First-principles data

[r²SCAN] single F-for-O substitution in amorphous-phase InGaZnO4, at an O site originally bonded to Ga at 1.84 Å, Ga at 1.88 Å, Zn at 2.03 Å (remark: a learned potential made the glass; not checked against measurements; one site in one model): reaction energy of filling the O vacancy (negative if favourable) (from ½F2, charge 0 when empty and +1 when filled, Fermi level at the conduction band minimum) = -4.49 eV, reaction energy of filling the O vacancy (negative if favourable) (from ½F2, charge +2 when empty and +1 when filled, Fermi level at the conduction band minimum) = -4.24 eV
[r²SCAN] O-site F in amorphous In-Ga mixed oxide ([In]:[Ga] = 1:5), at an O site originally bonded to Ga at 1.83 Å, Ga at 1.95 Å, Ga at 1.95 Å (remark: a learned potential made the glass; not checked against measurements; one site in one model): reaction energy of filling the O vacancy (negative if favourable) (from ½F2, charge 0 when empty and +1 when filled, Fermi level at the conduction band minimum) = -5.26 eV, reaction energy of filling the O vacancy (negative if favourable) (from ½F2, charge +2 when empty and +1 when filled, Fermi level at the conduction band minimum) = -4.82 eV
[r²SCAN] substitutional Cl at the O site in a-InGaZnO with In:Ga:Zn = 1:3:2, at an O site originally bonded to Ga at 1.82 Å, Zn at 1.99 Å, Zn at 2.00 Å, Zn at 2.02 Å (remark: a learned potential made the glass; not checked against measurements; one site in one model): reaction energy of filling the O vacancy (negative if favourable) (from ½Cl2, charge 0 when empty and +1 when filled, Fermi level at the conduction band minimum) = -1.70 eV, reaction energy of filling the O vacancy (negative if favourable) (from ½Cl2, charge +2 when empty and +1 when filled, Fermi level at the conduction band minimum) = -1.55 eV
[r²SCAN] Cl on O's site in amorphous In-Ga-Zn oxide (In:Ga:Zn = 5:1:3), at an O site originally bonded to Zn at 2.10 Å, In at 2.10 Å, In at 2.12 Å, In at 2.33 Å (remark: a learned potential made the glass; not checked against measurements; one site in one model): reaction energy of filling the O vacancy (negative if favourable) (from ½Cl2, charge 0 when empty and +1 when filled, Fermi level at the conduction band minimum) = -2.46 eV, reaction energy of filling the O vacancy (negative if favourable) (from ½Cl2, charge +2 when empty and +1 when filled, Fermi level at the conduction band minimum) = -1.44 eV
[HSE06 (relaxed in HSE06)] O-site F in amorphous Ga-Zn mixed oxide ([Ga]:[Zn] = 5:1), at an O site originally bonded to Ga at 1.81 Å, Ga at 1.87 Å, Ga at 1.96 Å (remark: a learned potential made the glass; not checked against measurements; one site in one model): reaction energy of filling the O vacancy (negative if favourable) (from ½F2, charge 0 when empty and +1 when filled, Fermi level at the conduction band minimum) = -3.51 eV, reaction energy of filling the O vacancy (negative if favourable) (from ½F2, charge +2 when empty and +1 when filled, Fermi level at the conduction band minimum) = -5.26 eV
[HSE06] O-site Cl in amorphous Ga-Zn mixed oxide ([Ga]:[Zn] = 1:5), mean over sites (remark: a learned potential made the glass; not checked against measurements): reaction energy of filling the O vacancy (negative if favourable) (from ½Cl2, charge 0 when empty and +1 when filled, Fermi level at the conduction band minimum) = -1.47 eV, reaction energy of filling the O vacancy (negative if favourable) (from ½Cl2, charge +2 when empty and +1 when filled, Fermi level at the conduction band minimum) = -2.44 eV
[HISS] substitutional Cl at the O site in a-InGaZnO with In:Ga:Zn = 2:3:1, mean over sites (remark: a learned potential made the glass; not checked against measurements; the sites that gave a value needn't be typical): reaction energy of filling the O vacancy (negative if favourable) (from ½Cl2, charge 0 when empty and +1 when filled, Fermi level at the conduction band minimum) = -1.27 eV, reaction energy of filling the O vacancy (negative if favourable) (from ½Cl2, charge +2 when empty and +1 when filled, Fermi level at the conduction band minimum) = -2.41 eV
[HSE06 (relaxed in HSE06)] O-site Cl in amorphous In-Ga mixed oxide ([In]:[Ga] = 1:2), mean over sites (remark: a learned potential made the glass; not checked against measurements): reaction energy of filling the O vacancy (negative if favourable) (from ½Cl2, charge 0 when empty and +1 when filled, Fermi level at the conduction band minimum) = -1.44 eV, reaction energy of filling the O vacancy (negative if favourable) (from ½Cl2, charge +2 when empty and +1 when filled, Fermi level at the conduction band minimum) = -1.63 eV
[HSE06] O-site N in amorphous In-Ga mixed oxide ([In]:[Ga] = 2:1), at an O site originally bonded to Ga at 1.92 Å, Ga at 1.93 Å, In at 2.12 Å, In at 2.17 Å (remark: a learned potential made the glass; not checked against measurements, and a related check on crystals missed; one site in one model): reaction energy of filling the O vacancy (negative if favourable) (from ½N2, charge 0 when empty and -1 when filled, Fermi level at the conduction band minimum) = -0.14 eV, reaction energy of filling the O vacancy (negative if favourable) (from ½N2, charge +2 when empty and -1 when filled, Fermi level at the conduction band minimum) = 0.37 eV
[r²SCAN] O-site N in amorphous In-Ga mixed oxide ([In]:[Ga] = 3:1), at an O site originally bonded to In at 2.15 Å, In at 2.16 Å, In at 2.17 Å, In at 2.21 Å (remark: a learned potential made the glass; not checked against measurements, and a related check on crystals missed; one site in one model): reaction energy of filling the O vacancy (negative if favourable) (from ½N2, charge 0 when empty and -1 when filled, Fermi level at the conduction band minimum) = -0.10 eV, reaction energy of filling the O vacancy (negative if favourable) (from ½N2, charge +2 when empty and -1 when filled, Fermi level at the conduction band minimum) = 0.24 eV
[DD-PBE0] O-site F in amorphous Ga-Zn mixed oxide ([Ga]:[Zn] = 1:2), at an O site originally bonded to Zn at 1.96 Å, Zn at 1.97 Å, Zn at 1.99 Å, Zn at 2.00 Å (remark: a learned potential made the glass; not checked against measurements; one site in one model): reaction energy of filling the O vacancy (negative if favourable) (from ½F2, charge 0 when empty and +1 when filled, Fermi level at the conduction band minimum) = -3.70 eV, reaction energy of filling the O vacancy (negative if favourable) (from ½F2, charge +2 when empty and +1 when filled, Fermi level at the conduction band minimum) = -5.52 eV
[DD-PBE0] substitutional F at the O site in a-InGaZnO with In:Ga:Zn = 1:2:1, at an O site originally bonded to Zn at 1.93 Å, Zn at 1.94 Å, Zn at 2.01 Å, Ga at 2.02 Å (remark: a learned potential made the glass; not checked against measurements; one site in one model): reaction energy of filling the O vacancy (negative if favourable) (from ½F2, charge 0 when empty and +1 when filled, Fermi level at the conduction band minimum) = -4.32 eV, reaction energy of filling the O vacancy (negative if favourable) (from ½F2, charge +2 when empty and +1 when filled, Fermi level at the conduction band minimum) = -4.91 eV